SrTiO3 (perovskite), (001) epilayer with -1% biaxial strain, sp. gr. I4cm, pseudocubic a ≤ b by DFT-LDA (remark: not checked against measurements; functionals disagree on how polar it is; omits the quantum motion that keeps real SrTiO3 non-polar) → average polar shift of Ti in the a direction 0.000 Å, mean Ti polar displacement along the b axis 0.000 Å, polar displacement parallel to c averaged over titanium sites 0.027 Å
defective SrTiO3 in the perovskite structure with 2 H_int and 1 strontium vacancy per 8-formula-unit cell, lowest in energy of the configurations tested, no applied stress, space group Pm, referred to pseudocubic axes a ≤ b ≤ c by GGA-PBEsol (remark: not checked against measurements; omits the quantum motion that keeps real SrTiO3 non-polar; includes local shifts around the defects) → average polar shift of Ti in the a direction 0.062 Å, mean Ti polar displacement along the b axis 0.000 Å, polar displacement parallel to c averaged over titanium sites 0.133 Å
perovskite SrTiO3 with 1 La for Sr and 1 Li for Sr in 4 formula units, lowest arrangement found, stress-free, space group Cm, pseudocubic axes a ≤ b ≤ c by DFT-LDA (remark: not checked against measurements; omits the quantum motion that keeps real SrTiO3 non-polar; includes local shifts around the defects) → average polar shift of Ti in the a direction 0.000 Å, mean Ti polar displacement along the b axis 0.106 Å, polar displacement parallel to c averaged over titanium sites 0.115 Å
Ca3Ti2O7 member of the Ruddlesden-Popper homologous series, (001) film at 0% biaxial strain, space group Cmc21, the ideal Ruddlesden-Popper cell's axes a ≤ b by r2SCAN+rVV10 (remark: not checked against measurements) → average polar shift of Ti in the a direction 0.035 Å, mean Ti polar displacement along the b axis 0.035 Å, polar displacement parallel to c averaged over titanium sites 0.000 Å
anatase cell of 8 TiO2 units with dysprosium replacing 1 of the titanium atoms and 1 H in the interstices, most stable arrangement identified, P1 cell fully relaxed at 0 GPa, ideal anatase axis convention with a ≤ b by r2SCAN+rVV10 (remark: not checked against measurements; includes local shifts around the defects) → average polar shift of Ti in the a direction 0.013 Å, mean Ti polar displacement along the b axis 0.041 Å, polar displacement parallel to c averaged over titanium sites 0.040 Å
4-formula-unit SrTiO3 perovskite supercell with 1 La substituted for Sr and 1 N for O, most stable configuration found, fully relaxed, P1 symmetry, pseudocubic a ≤ b ≤ c by GGA-PBEsol (remark: not checked against measurements; omits the quantum motion that keeps real SrTiO3 non-polar; includes local shifts around the defects) → average polar shift of Ti in the a direction 0.021 Å, mean Ti polar displacement along the b axis 0.045 Å, polar displacement parallel to c averaged over titanium sites 0.031 Å
perovskite-type SrTiO3/SrZrO3 superlattice with (111) interfaces, 2 and 2 cation planes in turn, stress-free, space group Pc, pseudocubic axes a ≤ b ≤ c by GGA-PBEsol (remark: not checked against measurements; omits the quantum motion that keeps real SrTiO3 non-polar) → average polar shift of Ti in the a direction 0.008 Å, mean Ti polar displacement along the b axis 0.004 Å, polar displacement parallel to c averaged over titanium sites 0.004 Å, ionic polarisation (point-charge model, formal valences) 0.7 μC/cm²
Al/F co-substituted anatase TiO2 with 1 Al on the Ti sublattice and 1 F on the O sublattice per 8 f.u., minimum-energy configuration among those tried, stress σ = 0, SG Cm, ideal anatase axes a ≤ b by DFT-LDA (remark: not checked against measurements; includes local shifts around the defects) → average polar shift of Ti in the a direction 0.017 Å, mean Ti polar displacement along the b axis 0.000 Å, polar displacement parallel to c averaged over titanium sites 0.045 Å, ionic polarisation (point-charge model, formal valences) 7.1 μC/cm²
perovskite (CaTiO3)_8 cell with 1 O missing and Y occupying 2 of the Ti positions, most stable configuration found, fully relaxed, P1 symmetry, pseudocubic a ≤ b ≤ c by DFT-LDA (remark: not checked against measurements; includes local shifts around the defects) → average polar shift of Ti in the a direction 0.070 Å, mean Ti polar displacement along the b axis 0.020 Å, polar displacement parallel to c averaged over titanium sites 0.096 Å
4-formula-unit SrTiO3 perovskite supercell with 1 La substituted for Sr and 1 Al for Ti, lowest arrangement found, (001) film clamped to the lattice of LaNiO3, space group P2, pseudocubic axes a ≤ b by DFT-LDA (remark: not checked against measurements; for one orientation of the dopants; omits the quantum motion that keeps real SrTiO3 non-polar; includes local shifts around the defects) → average polar shift of Ti in the a direction 0.000 Å, mean Ti polar displacement along the b axis 0.000 Å, polar displacement parallel to c averaged over titanium sites 0.006 Å, ionic polarisation (point-charge model, formal valences) 0.4 μC/cm²
4-formula-unit SrTiO3 perovskite supercell with 1 La substituted for Sr and 1 Al for Ti, (001) thin film with +2% in-plane biaxial strain, most stable arrangement tested, P1 phase, a ≤ b in pseudocubic notation by GGA-PBEsol (remark: not checked against measurements; functionals disagree on how polar it is; for one orientation of the dopants; omits the quantum motion that keeps real SrTiO3 non-polar; includes local shifts around the defects) → average polar shift of Ti in the a direction 0.047 Å, mean Ti polar displacement along the b axis 0.065 Å, polar displacement parallel to c averaged over titanium sites 0.006 Å
rutile TiO2 with 1 Ti replaced by Pb and 2 interstitial hydrogen in a supercell of 8 formula units, most stable ordering identified (Cm), optimized at zero stress, undistorted rutile axes labeled so that a ≤ b by GGA-PBEsol (remark: not checked against measurements; undoped rutile TiO2 comes out much too soft; includes local shifts around the defects) → average polar shift of Ti in the a direction 0.008 Å, mean Ti polar displacement along the b axis 0.024 Å, polar displacement parallel to c averaged over titanium sites 0.000 Å, ionic polarisation (point-charge model, formal valences) 2.5 μC/cm²